Simulation summary

DFT-HSE06 run on Nb6Cu7(10-11) surface in R-3m, no. 166, film thickness 4.2 Å finished: density of states within about 0.2 eV of the Fermi level = 0.538 states/eV per atom
vdW-DF run on K2PbW2O8 in R-3m, no. 166 (remark: doubtful: it includes the strain energy of another functional's geometry) finished: formation energy = -2.35 eV/atom
DFT-PBEsol run on Ti5Co6Ni in Immm finished: formation energy = -0.40 eV/atom
r²SCAN+D3(BJ) run on K2NaGaH6 in Fm-3m, no. 225 (remark: doubtful: the cell and its end members may not have kept one structure) finished: energy of mixing from K3GaH6 and Na3GaH6 in the Fm-3m structure = -79.68 meV/atom
DFT-PBEsol run on ErIr2Si2 in I4/mmm, no. 139, neutral erbium-site vacancy, 25-atom supercell, referenced to the pure elements (remark: doubtful) finished: formation energy = 4.22 eV
DFT (LDA) run on LaMnRuP2 in I-4m2 (remark: doubtful: it includes the strain energy of another functional's geometry) finished: formation energy = -1.03 eV/atom
AM05 run on CmPd3 in Pm-3m, no. 221 finished: largest spin moment on one atom = 6.683 μB
DFT-HSE06 run on CaAg2Se2(11-20) surface in P-3m1, no. 164, film thickness 4.3 Å finished: electron affinity = 3.24 eV
DFT-HSE06 run on Ti3NbAl12 in Im-3m, no. 229 finished: calculated band gap = 0.00 eV
r²SCAN+rVV10 run on Cs2MgFeC6N6 in Fm-3m, no. 225, gallium dopant on a carbon site, 1 in every 12 substituted finished: net spin moment of the cell = 1 μB, largest spin moment on one atom = 0.600 μB
PET-OMat-S (machine-learned potential) run on V4Al5(001) surface in I4/mmm, no. 139, film thickness 7.1 Å finished: surface energy = 1.74 J/m2
DFT-HSE06 run on NbCr4Ga in F-43m, neutral Nb vacancy, 24-atom cell finished: density of states within about 0.4 eV of the Fermi level = 0.529 states/eV per atom
HSE06+D3 run on GaSe2 in P-1, no. 2, 2D form, 2L finished: electron affinity = 3.75 eV
HISS run on RaBiO2I in Cmcm, (100) surface, 12.3 Å film finished: electron affinity = 3.44 eV
DFT-PBEsol run on Y8CuAu5Zn2 in I4/mmm, no. 139 finished: bulk modulus = 85 GPa
DFT-r2SCAN run on Sr5Ge2Si in I4/mcm, neutral Ge vacancy, 32-atom cell, from the pure elements finished: formation energy = 2.04 eV
DFT-HSE06 run on Ti5NbAl2C4 in P3m1, neutral C vacancy (site 4 of 4), 48-atom cell, from the pure elements (remark: doubtful: it includes the strain energy of another functional's geometry) finished: formation energy = 2.66 eV
DFT-HSE06 run on Ca2ScAg3 in P4/mmm, no. 123, neutral native scandium interstitial, periodic cell with 24 atoms finished: density of states within about 0.4 eV of the Fermi level = 0.561 states/eV per atom
DFT-HSE06 run on Na3LiN12 in C2/m, no. 12 finished: electron effective mass = 1.02 m_e
DFT-HSE06 run on SrMoNiP2 in I-4m2 finished: density of states within about 0.4 eV of the Fermi level = 0.353 states/eV per atom
DFT-r2SCAN run on Pt3In2 in P63/mmc, no. 194, thallium dopant on an indium site (site 2 of 3), 1 in every 16 substituted finished: lattice constant a = 5.613 Å, lattice constant c = 13.87 Å, mean distance from the doped site to its 6 nearest neighbours = 2.784 Å, change in volume per atom = 0.351 %
PET-OMat-S (machine-learned potential) run on In4Ga3P6As in Cm, no. 8, neutral phosphorus-site vacancy (site 3 of 6), 42-atom supercell, referenced to the pure elements (remark: doubtful) finished: formation energy = 2.89 eV
HSE12s run on Ca2MnI6, 2D form finished: ionization potential = 7.27 eV
r²SCAN+SOC run on Sr3MgIn(001) surface in Cmcm, no. 63, film thickness 11.5 Å finished: work function = 2.83 eV